KLaTc₂O₆ (Cmmm, no. 65) | r²SCAN | ΔHf: -2.3 eV/atom
Li₂MnF₄ (Imma, no. 74) | r²SCAN+U | volume per atom: 11 A^3/atom
PtTh₂Cl₂ (P3̄m1, no. 164) | r²SCAN | magnetic moment per atom: 0.0 Bohr magnetons per atom
hexagonal CsAlF4 (P-62m) | PBE | density ρ: 3.85 g/cm^3 | energy above the lowest-energy combination of other phases: 7 meV per atom | cohesive energy per atom: 4.80 eV/atom
Sr₂FeTiO₆ (P4/mmm, no. 123) | r²SCAN | volume per atom: 12 A^3/atom
NaLaCrRuO6 (P21) | r²SCAN+U | density ρ: 5.96 g/cm^3 | energy above the lowest-energy combination of other phases: 2 meV per atom
copper(II) hexafluorotitanate (P4/mmm, no. 123) | r²SCAN | site magnetic moment (max.): 0.76 μ_B | magnetization: 0.00 T | magnitude of the spin polarization at the Fermi level: 0.0 % | energetic preference for ferromagnetism over the lowest-lying alternative ordering: -88 meV per magnetic atom
Tl₃Ge₂F₁₁ (I4/mmm, no. 139) | HSE06 | calculated lowest direct bandgap: 6.18 eV
CoSbSe (P2/m, no. 10) | r²SCAN | volume per atom: 19 A^3/atom
gallium selenide (C2/m, no. 12) | DD-r²SCANH with spin-orbit coupling | DD-r²SCANH direct–fundamental gap difference Eg,dir − Eg: 0.01 eV
Ta₆C₃S (R3̄m, no. 166) | r²SCAN+rVV10 | energy above the lowest-energy combination of other phases: 26 meV per atom | density of states at the Fermi level: 0.28 per eV per atom
Sr₂HfReO₆ (P2₁/c, no. 14) | r²SCAN | ΔHf: -2.9 eV/atom
Mn3Co3B2 (Pmmm) | r²SCAN | site magnetic moment (max.): 3.41 μ_B | magnetization: 1.98 T | magnitude of the spin polarization at the Fermi level: 7 % | energetic preference for ferromagnetism over the lowest-lying alternative ordering: 36 meV per magnetic atom
BaCu₈As₄ (I4/m, no. 87) | PBE | ΔHf: -0.2 eV/atom
Rh4CuAl3 (Im-3m) | r²SCAN | bulk modulus B0: 216 GPa
NbMo₂F₉ (P3̄m1, no. 164) | r²SCAN+U | magnetic moment per atom: 0.0 Bohr magnetons per atom